| compound | space group | theory | dysprosium 5d occupation number per atom | indium 5s occupation number per atom | occupied In 5s band centre relative to E_F [eV] | indium 5p occupation number per atom | occupied In 5p band centre relative to E_F [eV] | carbon 2p occupation number per atom |
|---|---|---|---|---|---|---|---|---|
| InDy3C | Pm-3m, cubic | r2SCAN | 1.9 | 1.2 | -5.27 | 2.6 | -1.13 | 3.3 |